{"compound": "C3Cu2S3", "space_group": "P-1", "system": "Pt on the S site (site 2 of 3), 1/12 substitution", "method": "AM05", "remark": "doubtful: it includes the strain energy of another functional's geometry", "substitution energy E_sub [eV]": 2.14}
{"compound": "CaPd4Sn2Sr", "space_group": "P-6m2", "system": "In on the Sn site, 1/8 substitution", "method": "GGA-PBEsol", "substitution energy E_sub [eV]": 0.34}
{"compound": "Co8Mn3Si5", "space_group": "Pm-3m", "system": "Re on the Mn site, 1/6 substitution", "method": "SevenNet-l3i5 (machine-learned potential)", "substitution energy E_sub [eV]": 1.79}
{"compound": "MgSnF6 (magnesium hexafluorostannate)", "space_group": "R-3", "system": "Bi on the Sn site, 1/4 substitution", "method": "LAK", "remark": "doubtful: it includes the strain energy of another functional's geometry", "substitution energy E_sub [eV]": 3.69}
{"compound": "BiFSrZn", "space_group": "P4/nmm", "system": "Te on the Bi site, 1/8 substitution", "method": "GGA-PBEsol", "remark": "doubtful", "substitution energy E_sub [eV]": -0.57}
{"compound": "Ir4Nb5Zn", "space_group": "P4/mmm", "system": "Sc on the Nb site (site 2 of 3), 1/20 substitution", "method": "PET-MAD-S 1.6 (machine-learned potential)", "substitution energy E_sub [eV]": -0.45}
{"compound": "B2Fe2Ni", "space_group": "P4/mbm", "system": "Co on the Fe site, 1/16 substitution", "method": "HSE06 hybrid DFT", "remark": "doubtful: it includes the strain energy of another functional's geometry", "substitution energy E_sub [eV]": -0.07}
{"compound": "Ca2Mg9Sr", "space_group": "R-3m", "system": "Sc on the Ca site, 1/8 substitution", "method": "HSE06 hybrid DFT", "substitution energy E_sub [eV]": 0.60}